Simulation summary

TaSi2 (P6222), randomly placed Ta vacancies, 5.8 per 100 lattice sites, or 17% of the Ta sites by PBEsol -> typical distance from Ta to the nearest Ta 3.17 Å, typical distance from Ta to the nearest Si 2.58 Å, typical distance from Si to the nearest Si 2.53 Å
TaN (P6̄m2), Ta lattice sites left vacant at random, c = 11.8/100 per lattice site, or 24% relative to Ta sites only by PBEsol (remark: a cell changed shape, which a film might not allow) -> typical distance from Ta to the nearest Ta 2.82 Å, typical distance from Ta to the nearest N 2.06 Å, typical distance from N to the nearest N 2.66 Å
Al3Ta (I4/mmm), randomly placed Al vacancies, D022 structure, 6.2 per 100 lattice sites, or 8% of the Al sites by PBEsol -> typical distance from Ta to the nearest Ta 3.75 Å, typical distance from Ta to the nearest Al 2.66 Å, typical distance from Al to the nearest Al 2.68 Å